Simulation summary

monoclinic ZrO2 (P21/c), pair made of a lanthanum-for-zirconium substitution and a chlorine-for-oxygen substitution (La(Zr)–Cl(O)), charge +1, spin 1/2, on the O site with 3 Zr at a mean 2.09 Å, about C1 symmetry, nucleus: Zr with 6 O at 2.03 to 2.32 Å and 1 Cl at 2.49 Å, 2.32 Å from the atom with the most spin by DFT-HSE06 (remark: this charge is never the stable one; the isotropic part is numerically unsure by about 3 MHz; the isotropic part lacks core polarization) → isotropic ⁹¹Zr HFCC 7.67 MHz
ordered Hf0.5Zr0.5O2 (Pc), pair made of a nitrogen-for-oxygen substitution and a gallium-for-hafnium substitution (N(O)–Ga(Hf)), polar orthorhombic phase, Hf and Zr in alternate (001) planes, charge +1, spin 1/2, on the O site with 2 Hf and 1 Zr at a mean 2.11 Å, about C1 symmetry, nucleus: Zr with 7 O at 2.04 to 2.31 Å, 3.08 Å from the atom with the most spin by DFT-HSE06 (remark: the isotropic part is numerically unsure by about 3 MHz; the isotropic part lacks core polarization) → isotropic ⁹¹Zr HFCC -18.5 MHz